Simulation summary

Crystal, Space group, System, Method, Remark, Result
monoclinic (P21/c) HfO2 with Y on 6.25% of the cation sites and compensating vacancies on 1.56% of the O sites, -, "stress-free, one quasi-random Hf30Y2O63 cell", PBEsol, not checked against measurements, mean optical permittivity 4.88
cubic BP, -, Zn on the B site, HSE06, not checked against measurements, zero phonon line (electron capture at charge 0) 1.50 eV
"a-InGaZnO4 (low density, 4.75 g/cc)", -, "Ga atom (bonded to 4 O at 1.83 to 1.89 Å), defect-free quenched configuration #2", HSE06 on r2SCAN geometries, "such values missed their lab check; a learned potential made the glass; the sign means little, as η is near 1", quadrupole coupling C_Q of ⁷¹Ga 16.1 MHz
amorphous In-Ga-Zn oxide (In:Ga:Zn = 3:1:1), -, "O atom (bonded to 2 In and 1 Ga; 2.87 Å from the defect) at an O vacancy holding one H (charge +1; as H on metal; the missing O was bonded to 2 In and 2 Zn; nearest metals Zn at 2.0 Å, In at 2.1 Å, In at 2.4 Å, Zn at 2.6 Å and Zn at 3.1 Å)", HSE06 on r2SCAN geometries, such values missed their lab check; a learned potential made the glass, quadrupole coupling C_Q of ¹⁷O 1.97 MHz
"single Mo adatom at a close-packed step on Mo(110) with 50% Si in the edge row, at every other site", -, -, transition-state theory on PBEsol with r2SCAN+rVV10's prefactor, "the same calculation in r2SCAN+rVV10 missed its lab check on barriers; the adatom is metastable, as it's lower once it enters or rearranges the surface; the added element's arrangement is assumed", rate per path of hopping along the step's foot (25 °C) 4.2 s⁻¹; rate per path of hopping along the step's foot (100 °C) 1000 s⁻¹; rate per path of hopping along the step's foot (250 °C) 510000 s⁻¹; rate per path of hopping along the step's foot (400 °C) 1.6e+07 s⁻¹
wurtzite AlN, P63mc, "interstitial N, in its lowest form at each charge", HSE06, not checked against measurements, "relaxation volume (charge -1, Fermi level at the valence band top) 10.1 Å³; relaxation volume (charge -1, Fermi level at the conduction band bottom) 3.1 Å³; slope of the formation energy with tensile biaxial strain in the (001) plane (charge -1, Fermi level at the valence band top) -334 meV/%; slope of the formation energy with tensile strain under uniaxial stress along [100] (charge -1, Fermi level at the valence band top, minimum over orientations) -153 meV/%; slope of the formation energy with tensile strain under uniaxial stress along [100] (charge -1, Fermi level at the valence band top, maximum over orientations) -50 meV/%"
amorphous GaZnO_x (Ga/Zn = 1/2), -, "O atom (bonded to 2 Ga and 2 Zn; 3.09 Å from the defect) at an O vacancy holding one H (charge +1; as H on metal; the missing O was bonded to 2 Ga and 1 Zn; nearest metals Ga at 1.8 Å, Zn at 1.9 Å, Zn at 2.5 Å, Ga at 3.2 Å and Zn at 3.6 Å)", LAK on r2SCAN geometries, such values missed their lab check; a learned potential made the glass; includes a lasting rearrangement of the glass, quadrupole coupling C_Q of ¹⁷O 1.39 MHz
W(CO)2 on W(110), -, -, rev-vdW-DF2, -, net Bader charge on the adsorbate -1.85 e; work function change on adsorption (one adsorbate per 1.14 nm²) -0.03 eV; highest harmonic wavenumber of the adsorbate 1159 cm-1
wurtzite-type Al0.67Sc0.33N with indium substituted on 4.17% of the cation sites, -, "single-domain, fully relaxed Al30Sc16In2N48 supercell, one special quasi-random structure", HSE06, not checked against measurements, "piezoelectric constant e33 2.47 C/m²; piezoelectric constant e31 -0.72 C/m²; piezoelectric constant e15 -0.24 C/m²; piezoelectric constant e31,f of a clamped film -2.30 C/m²"
180° ferroelectric domain wall lying in the (11-20) plane of wurtzite Al0.333Ga0.667N, -, "{11-20} inversion domain boundary, 240 sites, one random draw of the alloy disorder", r2SCAN+rVV10, not checked against measurements, "wall energy 368 mJ/m²; mean barrier for the wall to move one step, held flat 343 mJ/m²"
cyclo[CH(SiI)CHCHCHCH]* → cyclo[CH(Si)CHCHCHCH]* + I* on the Sc/Si-terminated ScSi(010) surface (axes c < a < b), -, -, r2SCAN+rVV10//rev-vdW-DF2, "the same calculation in rev-vdW-DF2 missed its lab check; the path may rise further; a lower path, on which other bonds change too, may exist; the barrier may be far too high, as the path may not begin at the reactant's lowest pose; only an estimate, as no saddle converged", activation barrier from the adsorbed reactant 0.95 eV
"Ga-substituted BaTiO3 perovskite (2 Ga replacing Ti, 1 O vacancy, 8-f.u. cell)", -, "lowest arrangement found, stress-free, space group P4mm, pseudocubic axes a ≤ b ≤ c, single domain at 0 K and fixed strain", r2SCAN+rVV10 with PBEsol's Born charges and ε∞, "this method missed its lab check; the cell is polar, so this may be a frozen ferroelectric's response", permittivity between fields of ±1 MV/cm (along b) 116; polarization induced by 1 MV/cm (along b) 10.23 μC/cm²; energy density stored at 1 MV/cm (along b) 3.29 J/cm³
monoclinic HfO2, No. 14, "C substitutional on O neighboring a F substitutional on O (CO–FO), charge 0, spin 1/2, on the O site with 4 Hf at a mean 2.20 Å and the O site with 3 Hf at a mean 2.08 Å, about C1 symmetry, nucleus: F with 3 Hf at 2.10 to 2.34 Å, part of the defect, 2.63 Å from the atom with the most spin", r2SCAN on HSE06 geometries, this charge is never the stable one, net spin on the atom (in its Voronoi cell) 0.001 electrons
Sr + Sn system (two neutral atoms in free space), -, "collision: head-on, energy: CM frame, electronic state: lowest found", scalar-relativistic CCSD(T), not checked against measurements, distance of closest approach (at 1 eV) 2.438 Å; distance of closest approach (at 3 eV) 2.228 Å; distance of closest approach (at 10 eV) 1.868 Å; distance of closest approach (at 30 eV) 1.551 Å; distance of closest approach (at 100 eV) 1.217 Å; distance of closest approach (at 300 eV) 0.941 Å
aqueous-phase reaction of HF plus H3O⁺ with the yttrium silicate model cluster Y(OH)2(H2O)–OSi(OH)3 that breaks the Y–O bond, -, "pathway via initial coordination of the entering group to the metal, an alternative to the lowest one located, 3 additional explicit waters, preassembled etchant at 1 mol/L", ωB97M-V/SMD//B3LYP-D4, "this method missed its lab check; the metal has fewer neighbors than in many solids, so may react far more easily than its film; the metal may hold too few waters; ωB97M-V's barriers on metals are below measured ones; forms with a further bridge, which can be much lower, were left out", Gibbs energy barrier at 25 °C (largest rise from the reactants or any minimum reached first) 55.1 kJ/mol
the gas-phase dissociative electron attachment e⁻ + BMe2F → BMeF⁻ + CH3, -, -, ωB97M-V//ωB97X-D3(BJ), not checked against measurements, thermochemical threshold energy at 0 K 4.19 eV